First-principles data

YTlS₂ [R3̄m], (0001) slab | HSE06, with the vacuum from r2SCAN+rVV10 | ionization energy of the lowest-energy surface (HSE06) 4.15 eV | electron affinity (EA) from the HSE06 hybrid functional 2.10 eV
CuGaO₂:Mg ([Mg] = 10^20.7 cm⁻³, growth temperature 1000 °C, anion share 0.6, Cu share 1) | Our DFT code (r2SCAN) | common logarithm of the number of holes per cubic centimeter 20.09 | log10 of the compensating charge concentration in cm⁻³ 15.1
PdCs₂F₆ [Fm3̄m] | DD-r2SCANH with spin-orbit coupling | computed bandgap energy 7.9 eV
ThRhC2 [Amm2] | r2SCAN | formation energy from the elements -0.4 eV per atom
B2 AlIr [Pm3̄m], (210) slab | PBE | surface energy σ 2.1 J m-2
SnRhCuS₄ [Imma] | HSE06 | computed bandgap energy 1.6 eV
NiAs-type SnPt [P6₃/mmc] | PBE | density 12.47 g/cm3 | E_compound − E_competing phases -91 meV per atom | crystal binding energy relative to isolated atoms 4.92 eV per atom | density of states at the Fermi energy 0.38 per eV per atom [experiment: density 13.18 g/cm³ (niggliite, nickeline group)]
thorium nitride bromide [P4/nmm] | HSE06 | computed bandgap energy 3.7 eV
Cu₂LaBaO₆ [P4/mmm] | r2SCAN | total magnetic moment per atom 0.0 μB per atom
anion-initiated AlGa₃P₄ on silicon strained by +1.2% | HSE06 with PBE spin-orbit shift and PBE potential alignment (remark: positive if it keeps its carrier in the second material) | valence band discontinuity 0.263 eV | conduction band edge offset 0.949 eV
F/Ge(111) at +0.7% strain | VASP (PBE) (remark: counted from the hydrogen-terminated face) | surface stress change -0.916 N/m
lithium cyanate [R3m] | r2SCAN | total magnetic moment per atom 0.0 μB per atom